ScInZnSe3 (Cmcm)
functional: DFT-PBEsol
remark: doubtful
effective mass of electrons: 0.73 mₑ

SrSbO2Cl (Cmcm)
functional: r²SCAN+D3(BJ)-ATM
effective mass of electrons: 0.72 mₑ